compound & symmetry & system & method & total spin magnetic moment of the cell [μB] & largest atomic spin magnetic moment [μB] \\
\hline
CuSO$_4$ & P$\bar{4}$2c & point defect N$_\text{O}$, on 1 of 16 sublattice sites & HSE06 hybrid DFT & 3 & 0.755 \\
thortveitite (Sc$_2$Si$_2$O$_7$) & C2/m & point defect Cu$_\text{Si}$, 25% Cu substitution & PBEsol+U & 3 & 0.992 \\